First-principles data

According to MACE-MPA-0 (machine-learned potential), FePdCu2 [P4mm] has a lowest ω_opt(Γ) (< 0 if imaginary) of 107.0 cm-1.